Compound; System; Method; Work function [eV]
TaS2; sheet, two layers, turned 180°, S over a hollow; DFT-LDA; 6.21